formula, case, functional, remark, result
gas-phase dissociation AlCl(NHtBu)⁻ → AlCl + NHtBu⁻, -, ωB97M-V//ωB97X-D3(BJ), not checked against measurements, dissociation energy at 0 K 3.12 eV
gas-phase dissociative electron attachment e⁻ + Ta(tBu)F4 → Ta(tBu)F3 + F⁻, -, B2GP-PLYP-D3(BJ)//ωB97X-D3(BJ), not checked against measurements, thermodynamic threshold energy at 0 K 2.77 eV
"OH/H-terminated Si(100)-(2×1), one OH and one H per dimer with the OH all on one side of the row, with 3.4 OH per nm² replaced by Cl", "removal of one surface atom as SiCl2(g), A = 1.18 nm² per surface cell", r2SCAN+rVV10, not checked against measurements; an upper bound, "minimum removal energy over the sites sampled, any ligands coming from the surface 5.72 eV"
gas-phase negative ion formation via e⁻ + IrO₂ → IrO⁻ + O, -, ωB97M-V//ωB97X-D3(BJ), not checked against measurements, thermodynamic threshold energy at 0 K 3.34 eV
clean Cu(111) surface, "tetrakis(dimethylamido)hafnium adsorbed on a full inhibitor layer of benzenethiol (bound by PhSH → C6H5S* + ½ H2; 5.4 per nm²), slab cell with a surface area of 1.48 nm²", transition-state theory on optB88-vdW//r2SCAN+rVV10, not checked against measurements; with estimated vibrations, log10(k_des/s⁻¹) for molecular desorption at 150 °C 9.8; log10(k_des/s⁻¹) for molecular desorption at 250 °C 11.6; log10(k_des/s⁻¹) for molecular desorption at 350 °C 12.8
"dissociative electron ionisation of an isolated CF₂ICF₂I molecule into CF₂ICF₂⁺, atomic iodine and 2 outgoing electrons", "parent molecule: tetrafluoro-1,2-diiodoethane", B2GP-PLYP-D3(BJ)//ωB97X-D3(BJ), this method's mean absolute error is over its lab check's limit, thermodynamic threshold energy at 0 K 10.62 eV
the gas-phase ion-pair formation e⁻ + Ir(CO)2(NO) → Ir(CO)2⁻ + NO⁺ + e⁻, -, CCSD(T)//ωB97X-D3(BJ), not checked against measurements; some of this molecule's thresholds have a large triples correction, thermodynamic threshold energy at 0 K 9.16 eV
"electron-impact ionization of [AlH₃]2(g) with fragmentation (ion: AlH₃⁺, neutral: AlH₃, outgoing electrons: 2)", -, B2GP-PLYP-D3(BJ)//ωB97X-D3(BJ), not checked against measurements, thermodynamic threshold energy at 0 K 11.76 eV
bare W(110) versus amorphous Si3N4 with 4.3 NH2 and 4.3 NH per nm², "initial uptake of tetrakis(dimethylamido)hafnium after the inhibitor trimethoxy(propyl)silane (100 Pa; a full layer wherever it stays), precursor at 10 Pa", transition-state theory on r2SCAN+rVV10 (no better than guessing on published processes), "this method missed its lab check on sticking probabilities; first steps on ideal surfaces, not a film's selectivity; one patch of a glass that a learned potential made; the slab has a lower form; this approach missed its lab check on selectivity", log10(R_W(110)/R_Si₃N₄) for uptake at 150 °C -14.8
dissociation step *Mo(C₆H₆)(CO)₃ → *Mo(CO)₃ + *C₆H₆ on O/Mo(110) with 11.4 O atoms per nm² already on the surface, lateral cell area: 1.75 nm², r2SCAN+rVV10//rev-vdW-DF2, "the same calculation in rev-vdW-DF2 missed its lab check on clean surfaces' barriers; the layer has a lower arrangement that the search missed; the surface itself rearranges; the layer rearranges into a higher form than its reference, and a lower one may exist; only an estimate, as no saddle converged", TS energy vs. gas-phase reactant 0.26 eV
OsO₃ + O⁻ channel of DEA to gaseous OsO₄, -, PBE0-D3(BJ)//ωB97X-D3(BJ), not checked against measurements, thermodynamic threshold energy at 0 K 3.11 eV
"dissociation of adsorbed 1,3-cyclohexadiene into adsorbed cyclo[CH₂CHCHCHCHCH] and adsorbed H on Ru(101̄1)", "chd: 1,3-cyclohexadiene", harmonic transition-state theory on r2SCAN+rVV10//rev-vdW-DF2, the same calculation in rev-vdW-DF2 missed its lab check on barriers, "log10 of the reverse rate constant in s⁻¹ at 300 °C, per site at unit coverages 5.5; log10 of the reaction probability per incident gas molecule at 300 °C 0.0"